Compound; Space group; System; Theory; Remark; Result
niobium; Im-3m; Ir interstitial migration; r²SCAN; -; "Bader charge of Ir (in the lowest state) -1.89 e; magnetic moment of Ir (in the lowest state) 0 μB; relaxation volume (in the lowest state) 24.7 Å³; shortest Ir-Nb distance (in the lowest state) 2.36 Å"
uncovered (111) face of CoSi2 with a terminal silicon–cobalt–silicon trilayer; -; "surface Co atom (bonded to 7 Si, and to W of the adsorbate; 0.7 Å below the adsorbate-free surface's top heavy atom) beside intact adsorbed WOCl4, coverage 0.91 per nm²"; r²SCAN+rVV10; "partly dissociated, with a bond stretched by over 18%; at best metastable, as a reacted form is lower"; "shortest bond length Co-Si 2.20 Å; longest bond length Co-Si 2.32 Å; bond length Co-W (to the adsorbate) 2.72 Å"